Simulation summary

## Li4SrP2 [R-3m]
a fit to the RPA's screening (on r2SCAN's bands) results
inverse range of the screening: 1.16 Å⁻¹

## fluoroperovskite CsCaF3
r²SCAN results
density: 4.14 g/cm³
energy above competing phases: -22 meV/atom
cohesive energy: 4.82 eV/atom